Relaxed structures from a DFT study of S on P's site at the perfect screw dislocation in InP (F-43m)

They can include metastable forms and reference structures, such as a clean host or a free molecule. Learned potentials proposed many of the starting structures, and made any amorphous part.

The defect in the dipole's cell (In288P287S, net moment 1 μB), relaxed in r2SCAN:
576
Lattice="22.1075 -20.4519 2.0873 21.4886 20.4519 -2.0897 0 0 16.707" pbc="T T T"
In 31.323 10.646 -1.024
P 14.4 9.721 -0.802
P 28.901 9.842 -0.792
In 14.392 7.167 -0.707
P 26.5 6.424 -0.598
P 21.65 9.804 -0.57
In 16.806 10.59 -0.638
In 24.057 10.678 -0.613
P 16.807 13.146 -0.606
In 26.461 14.111 -0.638
P 19.252 6.374 -0.545
In 21.657 7.248 -0.524
P 24.052 13.236 -0.539
In 19.208 14.023 -0.51
In 19.283 3.822 -0.385
P 19.19 16.576 -0.347
In 21.586 17.463 -0.323
In 42.372 0.417 0.027
P 21.498 20.008 -0.023
In 6.023 0.5 0.107
In 31.278 0.552 0.244
P 26.755 -3.797 0.404
In 14.699 -3.075 0.41
P 5.918 3.038 0.415
In 29.171 -2.922 0.493
In 37.434 3.754 0.454
P 35.035 2.828 0.636
P 12.348 -4.047 0.737
In 8.326 3.851 0.677
In 12.286 -6.564 0.818
P 8.33 6.418 0.78
P 31.634 -7.206 0.85
In 32.566 7.24 0.903
P 10.751 9.78 1.012
P 32.554 9.796 1.03
In 10.748 7.215 1.127
P 9.839 -7.249 1.185
In 34.034 -6.362 1.227
In 13.175 10.588 1.245
P 33.999 -3.774 1.314
In 30.102 3.995 1.278
P 30.126 6.515 1.273
In 27.69 10.706 1.322
P 13.232 2.889 1.376
P 15.618 6.334 1.415
P 27.696 13.267 1.414
P 11.15 -0.614 1.519
In 18.026 7.201 1.528
In 25.276 7.285 1.485
P 18.022 9.757 1.465
P 25.279 9.842 1.464
In 20.428 10.632 1.52
In 15.586 13.994 1.47
P 4.945 -3.783 1.644
In 36.437 -3.044 1.642
In 7.342 -2.875 1.564
In 15.629 3.777 1.579
P 22.873 6.405 1.571
P 20.42 13.187 1.576
In 22.825 14.064 1.569
P 20.495 2.964 1.734
P 27.764 3.013 1.657
In 22.893 3.85 1.725
P 22.794 16.616 1.746
P 36.305 -0.498 2.034
In 13.459 0.381 2.001
In 27.707 0.439 1.989
P 18.199 -0.468 2.107
P 25.332 -0.416 2.065
In 20.59 0.419 2.053
In 38.723 0.383 2.107
In 2.385 0.457 2.083
P 7.238 -0.355 2.172
P 20.807 -17.486 2.407
In 23.208 -16.598 2.413
P 23.103 -3.836 2.387
In 18.283 -3.017 2.381
In 25.506 -2.954 2.441
P 15.884 -3.895 2.524
P 38.657 2.924 2.513
In 4.718 3.879 2.521
P 23.183 -14.043 2.564
In 18.336 -13.257 2.607
In 25.591 -13.172 2.642
In 20.739 -9.823 2.613
P 20.729 -7.265 2.556
In 23.137 -6.39 2.564
P 15.925 -14.133 2.713
P 18.33 -10.698 2.668
P 25.592 -10.612 2.669
P 28.007 -7.173 2.716
In 15.896 -6.449 2.664
P 30.46 -3.74 2.7
In 11.038 -3.019 2.696
In 28 -9.733 2.81
P 9.553 3.124 2.837
In 33.904 3.811 2.796
In 13.491 -9.855 2.884
P 13.49 -7.302 2.922
In 30.43 -6.318 2.897
P 33.77 6.354 2.954
In 9.486 0.589 3.088
In 31.267 0.566 3.154
In 31.331 10.673 3.156
P 35.289 -7.309 3.292
In 8.627 -6.33 3.317
P 11.985 6.345 3.267
S 31.357 3.197 3.419
In 11.989 3.775 3.389
In 28.881 7.316 3.385
P 14.387 9.753 3.377
P 28.904 9.867 3.394
P 8.664 -3.757 3.516
In 32.844 -2.999 3.493
In 14.396 7.192 3.472
In 16.801 10.6 3.539
In 26.458 14.1 3.534
P 19.243 6.355 3.634
P 26.485 6.446 3.575
P 21.646 9.794 3.607
In 24.053 10.669 3.566
P 16.796 13.157 3.571
P 24.051 13.225 3.636
P 37.689 -3.904 3.702
P 16.854 2.917 3.717
In 26.5 3.894 3.703
In 21.648 7.237 3.653
In 19.202 14.029 3.67
In 40.085 -3.022 3.84
In 3.704 -2.949 3.779
P 24.11 3.004 3.828
In 19.261 3.798 3.796
P 19.175 16.584 3.837
In 21.574 17.47 3.861
P 40.015 -0.473 4.131
P 29.016 -0.333 4.087
In 16.894 0.381 4.133
In 24.169 0.456 4.136
P 14.456 -0.489 4.247
P 3.536 -0.415 4.163
P 21.797 -0.446 4.156
In 35.27 0.363 4.245
In 42.402 0.417 4.173
In 5.908 0.457 4.247
P 21.471 20.016 4.173
P 24.426 -17.45 4.483
In 19.578 -16.648 4.521
P 19.495 -3.876 4.479
In 21.893 -2.992 4.455
In 19.52 -6.43 4.642
P 26.746 -3.776 4.579
In 14.634 -3.034 4.586
P 5.943 3.019 4.595
In 37.424 3.773 4.648
P 19.556 -14.09 4.68
P 26.803 -14.019 4.737
In 21.964 -13.21 4.659
P 21.958 -10.651 4.703
In 24.369 -9.776 4.743
P 17.115 -7.305 4.737
P 24.363 -7.216 4.672
In 29.148 -2.871 4.664
P 32.945 -0.59 4.719
In 14.72 -13.281 4.836
In 17.121 -9.86 4.77
In 26.774 -6.338 4.771
P 35.007 2.881 4.85
In 29.211 -13.167 4.922
P 14.711 -10.729 4.929
P 29.21 -10.611 4.914
P 12.194 -3.778 4.887
In 8.326 3.964 4.899
P 31.637 -7.245 5.028
In 12.232 -6.37 4.988
P 8.316 6.496 4.971
In 31.632 -9.804 5.146
In 32.549 7.219 5.105
P 10.753 9.788 5.192
P 32.545 9.78 5.201
In 10.755 7.228 5.302
P 9.833 -7.214 5.367
In 34.085 -6.554 5.388
P 30.119 6.442 5.43
P 34.144 -4.032 5.455
In 13.176 10.588 5.456
In 27.675 10.709 5.504
P 13.214 2.826 5.589
In 30.04 3.909 5.64
P 15.61 6.312 5.589
P 18.019 9.751 5.637
P 25.271 9.835 5.645
P 27.677 13.261 5.598
In 7.366 -2.921 5.716
In 18.019 7.191 5.704
In 25.268 7.278 5.675
In 20.427 10.629 5.696
P 20.425 13.187 5.748
In 15.584 13.987 5.662
In 22.831 14.067 5.743
P 4.954 -3.799 5.814
In 36.499 -3.079 5.811
P 27.672 3.024 5.81
In 15.615 3.748 5.768
P 22.866 6.405 5.75
P 20.495 2.963 5.909
In 22.893 3.852 5.902
P 22.808 16.623 5.915
In 9.461 0.553 6.04
In 27.774 0.479 6.142
P 18.19 -0.483 6.205
P 36.562 -0.54 6.21
P 25.381 -0.403 6.24
In 20.571 0.415 6.196
P 7.122 -0.415 6.299
In 38.897 0.391 6.28
In 2.374 0.455 6.299
In 13.355 0.344 6.434
In 18.266 -3.027 6.541
P 20.806 -17.489 6.58
In 23.206 -16.605 6.585
P 23.108 -3.832 6.573
In 25.509 -2.943 6.628
P 23.184 -14.05 6.739
P 20.731 -7.262 6.74
In 23.139 -6.387 6.745
P 15.87 -3.911 6.656
P 38.675 2.921 6.682
In 4.714 3.876 6.673
In 18.337 -13.251 6.786
In 25.591 -13.176 6.82
P 25.584 -10.619 6.844
In 20.74 -9.82 6.793
In 15.89 -6.465 6.823
P 30.409 -3.798 6.841
P 15.924 -14.119 6.906
P 18.33 -10.693 6.853
P 27.989 -7.205 6.887
In 13.481 -9.865 7.024
In 27.997 -9.763 6.981
P 13.476 -7.308 7.018
P 32.943 -0.612 6.981
P 9.543 2.987 6.967
In 33.741 3.786 7.041
In 30.406 -6.359 7.061
In 11.043 -3.128 7.129
P 33.769 6.35 7.144
In 31.322 10.645 7.337
In 32.842 -3.137 7.427
P 11.97 6.34 7.44
P 35.283 -7.312 7.536
In 8.606 -6.35 7.511
In 11.941 3.775 7.542
In 28.884 7.304 7.545
P 11.151 -0.613 7.611
P 31.341 2.993 7.587
In 14.393 7.165 7.648
P 14.398 9.72 7.555
P 28.896 9.851 7.559
P 8.614 -3.793 7.731
In 16.805 10.589 7.717
In 24.057 10.678 7.747
In 26.461 14.11 7.72
P 19.252 6.373 7.812
P 26.487 6.43 7.754
In 21.657 7.247 7.837
P 21.65 9.803 7.787
P 16.805 13.144 7.75
P 24.052 13.236 7.817
In 19.207 14.021 7.845
P 37.679 -3.913 7.915
In 3.721 -2.937 7.949
P 16.887 2.931 7.9
In 26.492 3.876 7.924
In 40.071 -3.027 8.034
P 24.096 2.999 8.011
In 19.283 3.821 7.974
P 19.188 16.574 8.011
In 21.584 17.461 8.032
In 35.14 0.326 8.18
P 3.625 -0.399 8.343
P 21.758 -0.44 8.326
P 28.891 -0.432 8.27
In 17.101 0.403 8.308
In 24.149 0.449 8.292
P 21.496 20.006 8.336
P 14.77 -0.535 8.4
P 39.996 -0.483 8.38
In 42.376 0.415 8.384
In 6.024 0.499 8.462
In 31.227 0.548 8.5
In 21.875 -2.986 8.629
P 24.418 -17.448 8.662
In 19.585 -16.638 8.696
P 19.474 -3.868 8.652
In 21.967 -13.212 8.833
P 24.357 -7.23 8.85
In 19.507 -6.424 8.819
P 26.739 -3.808 8.755
In 14.7 -3.075 8.765
P 5.918 3.037 8.77
In 37.404 3.743 8.811
P 19.56 -14.085 8.856
P 26.805 -14.019 8.915
P 21.958 -10.656 8.88
In 24.367 -9.785 8.922
P 17.098 -7.293 8.917
In 26.767 -6.361 8.948
In 29.154 -2.942 8.858
In 14.7 -13.259 9.022
In 17.107 -9.852 8.95
P 35.001 2.823 8.993
In 8.327 3.85 9.031
In 29.207 -13.147 9.132
P 14.689 -10.696 9.108
P 29.212 -10.595 9.104
P 12.348 -4.047 9.091
P 8.33 6.416 9.135
P 31.631 -7.226 9.203
In 12.286 -6.565 9.174
In 31.64 -9.79 9.328
In 32.554 7.23 9.285
P 10.75 9.778 9.369
P 32.552 9.791 9.387
P 9.838 -7.249 9.539
In 10.747 7.214 9.482
In 34.036 -6.397 9.569
P 34.014 -3.82 9.632
P 30.116 6.492 9.606
In 13.172 10.592 9.602
P 13.233 2.89 9.732
In 30.121 3.958 9.685
In 27.693 10.701 9.685
P 15.617 6.336 9.773
P 18.02 9.758 9.821
P 25.28 9.839 9.822
P 27.698 13.263 9.771
In 15.578 14.002 9.821
In 7.342 -2.876 9.92
P 11.151 -0.614 9.873
In 15.63 3.778 9.937
P 22.876 6.404 9.93
In 18.026 7.201 9.884
In 25.281 7.282 9.852
In 20.427 10.632 9.877
P 20.418 13.188 9.932
In 22.823 14.063 9.925
P 4.945 -3.784 10
In 36.435 -3.039 9.983
P 27.74 3.01 9.982
P 20.497 2.963 10.094
In 22.895 3.848 10.092
P 22.792 16.616 10.102
In 27.699 0.443 10.334
P 36.258 -0.499 10.353
P 25.325 -0.423 10.414
In 13.46 0.382 10.356
In 20.591 0.419 10.419
In 38.687 0.375 10.449
In 2.384 0.456 10.44
P 18.199 -0.469 10.466
P 7.239 -0.355 10.527
P 23.099 -3.84 10.741
In 18.283 -3.018 10.738
P 20.802 -17.488 10.76
In 23.204 -16.601 10.767
In 25.502 -2.959 10.798
P 23.179 -14.047 10.918
P 20.725 -7.27 10.91
In 23.133 -6.394 10.918
P 15.883 -3.895 10.879
P 38.643 2.917 10.863
In 4.717 3.878 10.875
In 18.328 -13.264 10.962
In 25.587 -13.178 10.996
P 18.326 -10.704 11.022
P 25.586 -10.619 11.022
In 20.735 -9.828 10.967
In 15.895 -6.45 11.019
P 30.455 -3.773 11.029
P 15.917 -14.142 11.068
P 27.999 -7.187 11.068
In 11.038 -3.019 11.051
In 13.488 -9.858 11.243
In 27.995 -9.743 11.163
In 30.421 -6.334 11.248
P 9.554 3.125 11.191
In 33.783 3.762 11.196
P 13.49 -7.304 11.276
P 33.785 6.335 11.311
In 9.486 0.59 11.442
In 31.313 0.558 11.401
In 31.332 10.669 11.513
P 11.984 6.348 11.623
P 35.282 -7.306 11.653
In 8.628 -6.331 11.673
P 31.351 3.097 11.729
In 11.989 3.777 11.744
In 28.908 7.288 11.745
P 14.383 9.761 11.736
P 28.911 9.847 11.749
In 32.846 -2.975 11.765
In 14.394 7.199 11.827
P 8.665 -3.758 11.87
P 26.501 6.433 11.931
In 16.797 10.607 11.892
In 24.055 10.667 11.923
P 16.789 13.165 11.924
In 26.46 14.097 11.889
P 19.246 6.355 11.989
In 21.652 7.236 12.011
P 21.648 9.793 11.963
P 24.052 13.224 11.991
In 19.196 14.034 12.023
P 37.675 -3.897 12.054
In 3.703 -2.95 12.135
P 16.857 2.918 12.073
In 26.528 3.876 12.062
In 40.072 -3.02 12.192
P 24.127 3.001 12.188
In 19.266 3.799 12.155
P 19.166 16.589 12.19
In 21.566 17.472 12.214
P 29.052 -0.352 12.386
P 39.991 -0.471 12.475
P 3.536 -0.416 12.518
P 21.813 -0.444 12.516
In 16.895 0.381 12.49
In 42.382 0.416 12.522
In 24.193 0.453 12.5
P 21.463 20.018 12.52
P 14.456 -0.488 12.602
In 35.19 0.327 12.596
In 5.907 0.457 12.602
P 24.424 -17.451 12.836
P 19.499 -3.875 12.834
In 21.898 -2.991 12.811
In 19.564 -16.654 12.872
P 26.754 -3.782 12.927
In 14.634 -3.033 12.94
P 32.888 -0.67 12.937
P 5.943 3.02 12.948
P 19.551 -14.095 13.033
In 21.959 -13.214 13.013
P 24.362 -7.219 13.025
In 19.521 -6.429 12.997
In 29.163 -2.874 12.993
In 37.414 3.763 13.006
P 26.803 -14.019 13.09
P 21.955 -10.655 13.057
In 17.121 -9.86 13.125
In 24.366 -9.779 13.097
P 17.117 -7.304 13.091
In 26.773 -6.34 13.123
In 14.712 -13.285 13.194
P 12.194 -3.778 13.241
P 35.02 2.864 13.203
In 29.211 -13.166 13.276
P 14.716 -10.731 13.284
P 29.21 -10.611 13.268
In 12.232 -6.371 13.343
In 8.326 3.967 13.253
P 8.316 6.499 13.325
P 31.639 -7.241 13.382
In 32.55 7.211 13.444
In 31.631 -9.797 13.501
P 10.752 9.796 13.548
P 32.55 9.776 13.555
P 9.834 -7.216 13.721
In 34.082 -6.523 13.749
In 10.755 7.234 13.657
P 34.118 -4.008 13.795
P 30.136 6.404 13.796
In 13.171 10.604 13.814
P 13.213 2.827 13.942
In 30.143 3.832 13.899
P 15.609 6.314 13.941
In 27.683 10.699 13.855
In 25.282 7.269 14.025
P 18.018 9.754 13.988
P 25.276 9.828 13.999
In 20.426 10.632 14.047
P 27.679 13.254 13.951
In 15.579 13.996 14.017
In 7.365 -2.922 14.069
In 15.614 3.749 14.121
P 22.875 6.403 14.105
In 18.018 7.195 14.056
P 20.423 13.19 14.099
In 22.829 14.069 14.094
P 4.954 -3.801 14.169
In 36.472 -3.067 14.163
P 27.732 3.029 14.167
P 20.508 2.965 14.265
In 22.91 3.849 14.259
P 22.807 16.625 14.266
In 9.461 0.553 14.394
In 27.852 0.485 14.465
P 18.197 -0.481 14.559
P 36.526 -0.532 14.572
P 25.44 -0.396 14.595
In 20.58 0.416 14.551
In 38.862 0.381 14.628
P 7.122 -0.415 14.653
In 2.368 0.456 14.65
In 13.353 0.345 14.787
P 20.802 -17.49 14.93
In 23.202 -16.606 14.937
P 23.122 -3.826 14.927
In 18.269 -3.025 14.894
P 15.873 -3.91 15.01
In 25.527 -2.938 14.976
P 38.683 2.918 15.033
In 4.713 3.879 15.025
P 23.183 -14.05 15.091
In 18.335 -13.253 15.141
In 20.742 -9.818 15.147
P 20.736 -7.26 15.094
In 23.144 -6.383 15.098
In 25.591 -13.173 15.173
P 18.332 -10.693 15.206
P 25.586 -10.616 15.197
P 27.996 -7.197 15.238
In 15.891 -6.464 15.177
P 30.426 -3.777 15.188
P 15.927 -14.126 15.259
In 27.999 -9.755 15.334
P 9.542 2.988 15.32
In 13.482 -9.865 15.375
P 13.478 -7.308 15.371
In 30.412 -6.335 15.409
P 32.972 -0.54 15.443
In 33.762 3.766 15.383
In 11.042 -3.128 15.482
P 33.775 6.339 15.487
In 32.854 -3.057 15.781
P 11.97 6.341 15.793
P 35.274 -7.293 15.9
In 8.606 -6.351 15.863
In 11.94 3.776 15.894
In 28.9 7.291 15.883
P 11.149 -0.613 15.964
P 31.358 2.986 15.994
P 8.614 -3.794 16.084
P 37.667 -3.905 16.268
In 3.719 -2.935 16.3
P 16.887 2.931 16.251
In 26.531 3.867 16.265
In 40.061 -3.024 16.389
P 24.126 3.001 16.368
In 35.116 0.288 16.606
In 24.176 0.449 16.633
P 39.992 -0.479 16.726
P 3.623 -0.397 16.692
P 21.778 -0.435 16.677
P 28.936 -0.406 16.65
In 17.1 0.404 16.658
P 14.769 -0.535 16.751
P 24.417 -17.446 17.013
In 19.588 -16.638 17.05
P 19.48 -3.864 17.005
In 21.883 -2.982 16.979
P 19.563 -14.084 17.209
In 21.969 -13.209 17.186
P 21.962 -10.653 17.233
P 24.365 -7.223 17.204
In 19.51 -6.421 17.171
P 26.806 -14.015 17.268
In 17.109 -9.85 17.302
In 24.371 -9.78 17.275
P 17.101 -7.291 17.27
In 26.775 -6.352 17.298
In 14.703 -13.26 17.37
In 29.209 -13.141 17.486
P 14.691 -10.696 17.459
P 29.216 -10.586 17.457
In 31.642 -9.775 17.682
